DFT results

r²SCAN run on SrCuCrS3 (Cmcm) finished: maximum spin polarization of the current over all directions = 0.0 %, maximal altermagnetic spin-splitting energy = 0.00 eV, average altermagnetic spin splitting = 0.000 eV, stabilization energy of the best altermagnetic state over the best non-altermagnetic state = -20.6 meV per magnetic atom
r²SCAN+U run on FeO (I41/a) finished: maximum spin polarization of the current over all directions = 0.0 %, maximal altermagnetic spin-splitting energy = 0.00 eV, average altermagnetic spin splitting = 0.000 eV, stabilization energy of the best altermagnetic state over the best non-altermagnetic state = -6.2 meV per magnetic atom